compound & space group & case & theory & specific surface energy [J/m²] \\
\hline
Ca2Mg3Zn & P63/mmc & (10-10) surface, 10.6 Å film & PBEsol & 0.75 \\
Ag3PTe4(100) surface & Pmn21 & 8.7-Å-thick slab & r2SCAN & 0.21 \\
Sc2SbSe(11-20) surface & P-6m2 & 7.9-Å-thick slab & PET-OMat-S (machine-learned potential) & 0.81 \\
Zr2RuPd(110) surface & P4/mmm & 6.8-Å-thick slab & PET-OMat-S (machine-learned potential) & 1.42 \\